Calculated properties

| Formula | Symmetry | System | Method | Remark | Result |
|---|---|---|---|---|---|
| Sr₃PbO₄ | Amm2 | - | HSE06 | - | theoretical minimum vertical band gap 2.747 eV |
| Hf₂GaC | R3m | - | HSEsol | doubtful: it includes the strain energy of another functional's geometry | relative energy vs. the P63/mmc polymorph 37.79 meV atom⁻¹ |
| ordered Al₀.₅Ga₀.₅Se | Cm | - | DD-PBE0 | - | theoretical minimum vertical band gap 2.578 eV |
| Mg2HfTiO6 | R3 | - | r2SCAN-L | - | theoretical Eg 3.70 eV |
| YMgRh₂Ge₂ | P3̄m1 | - | PBEsol | - | wavenumber of the lowest-lying optical phonon at the Brillouin zone centre (negative if imaginary) 113.1 cm^-1; ρab (phonon-limited, 300 K) 17.18 μΩ cm; c-axis electron-phonon resistivity at room temperature 25.60 μΩ cm; e-ph coupling constant 0.370; electronic mean free path at room temperature 6.861 nm |
| ZrNbGe₂Sb₂ | P4mm | - | rSCAN | - | volume per atom 20.0 A^3/atom |
| Pb2GeSn | P3m1 | - | PBEsol | - | wavenumber of the lowest-lying optical phonon at the Brillouin zone centre (negative if imaginary) 17.93 cm^-1 |
| 1T-vanadium diselenide | P3̄m1 | - | LDA (VWN) | - | magnetic moment per atom 0.16 μB/atom |
| HfCuAg | I4mm | - | vdW-DF-C09 | - | volume per atom 16.3 A^3/atom |
| Cd2Hg2SeTe3 | Pmm2 | - | HSE06 | - | theoretical minimum vertical band gap 0.577 eV |
| NiAs-type ScTe | P63/mmc | -1.5% uniaxial strain along [11-20] | PBEsol | - | wavenumber of the lowest-lying optical phonon at the Brillouin zone centre (negative if imaginary) 119.9 cm^-1 |
| Rb₂SeBr₄ | I4/mmm | - | evGW0@PBEsol | - | theoretical Eg 4.41 eV |